Computed values

| formula | system | method | remark | ΔE$_{B}$(O 1s, initial state) with respect to the pristine-film O average [eV] | O 1s binding energy shift in the initial-state approximation, relative to the same atom without the defect [eV] |
|---|---|---|---|---|---|
| amorphous InGaZnO$_{4}$ cooled from the melt at 270 K/ps | O atom (bonded to 1 In, 1 Ga and 1 Zn; 3.11 Å from the defect) at interstitial H (charge -1; as H on metal; nearest metals Ga at 1.6 Å, Ga at 2.0 Å, In at 2.6 Å, Zn at 3.5 Å and Zn at 3.5 Å) | r²SCAN | not checked against measurements; a learned potential made the glass; usually not the lowest form at this charge; without the cell's charged background, about 0.2 eV higher per unit of positive charge; with the core hole its sign may differ | -0.14 | 0.11 |